We ran LDA on a 2D sheet of SnGeBi<sub>4</sub>Te<sub>8</sub> (P-1) (1 layer) and found that its ionization energy is 5.2 eV.
When a neutral zirconium vacancy defect (Vac<sub>Zr</sub>) in Ta<sub>5</sub>Zr<sub>2</sub>C<sub>7</sub> (C2/m) (28-atom cell) is calculated with r²SCAN, the DOS near E<sub>F</sub> (about ±0.4 eV) is 0.223 states/eV per atom.